Calculated properties

(10-12)-oriented Ti3SnN2 surface (P63/mmc) by r2SCAN => work function 3.50 eV
(001)-oriented ZrVMo surface (Imma) by r2SCAN => work function 3.63 eV
Er2FeGa8 (P4/mmm), (113) surface by r2SCAN => work function 4.26 eV
As5Se8 (F-43m), (110) surface by r2SCAN+rVV10 => work function 4.88 eV
GdZn (Pm-3m), (211) surface by r2SCAN => work function 3.20 eV
CaZnGa3 (I4mm), (100) surface by r2SCAN => work function 3.93 eV
(012)-oriented Sr2CuGeSi2 surface (Fmmm) by r2SCAN => work function 3.40 eV
(001)-oriented Ni4Be3Ge surface (P4/mmm), no spin by r2SCAN+rVV10 => work function 4.70 eV
(120)-oriented Ti4MoTe4 surface (I4/m) by PBEsol => work function 3.64 eV
(113)-oriented YUPd6 surface (P4/mmm) by r2SCAN => work function 3.87 eV
(10-11)-oriented iron arsenide surface (P63/mmc) by r2SCAN => work function 4.84 eV
(031)-oriented Ba2MgCu2 surface (Immm) by r2SCAN => work function 2.34 eV
(40-1)-oriented Fe5Sn surface (C2/m) by r2SCAN => work function 4.08 eV
(116)-oriented ZrCo2B2 surface (I4/mmm), no spin by r2SCAN => work function 4.13 eV
(111)-oriented La2MgRu2 surface (C2/c) by r2SCAN => work function 2.62 eV
(101)-oriented NaYIrO4 surface (Pnma) by r2SCAN => work function 1.62 eV